| formula | symmetry | system | functional | remark | result |
|---|---|---|---|---|---|
| HfGe2BiO8(100) slab | I-4m2 | 3.4 Å film | HSE06 | - | calculated band gap 0.00 eV |
| ScHfCuGa | F-43m | (110) surface, 6.9 Å film | vdW-DF | doubtful: it includes the strain energy of another functional's geometry | surface energy 1.44 J/m² |